{"formula": "triclinic GaTlCl3F3", "sg": "P1", "xc": "PET-MAD-S 1.6 (machine-learned potential)", "G_VRH [GPa]": 17.71, "E_Hill [GPa]": 43.34, "maximum zone-centre vibrational frequency of the computational cell [cm⁻¹]": 525.5, "energy of mixing ΔE_mix (reference states: TlGaF6 and TlGaCl6, both in space group R-3) [meV/atom]": 40.37, "ν (Hill average)": 0.224, "longitudinal sound velocity vl (polycrystalline) [km s⁻¹]": 3.205}
{"formula": "cubic InCu2Mg", "sg": "Fm-3m", "xc": "DFT (PBEsol)", "remark": "without LO-TO splitting", "maximum zone-center phonon frequency (no LO-TO splitting) [cm⁻¹]": 251}
{"formula": "orthorhombic NiNb5", "sg": "Cmmm", "case": "5 GPa", "xc": "DFT (r2SCAN)", "density of states within about 0.2 eV of the Fermi energy [states/eV per atom]": 0.914}
{"formula": "CaMgS2", "sg": "P4/mmm", "xc": "DFT-LDA", "lowest optical phonon frequency at Γ (imaginary shown as negative) [cm⁻¹]": 114.4}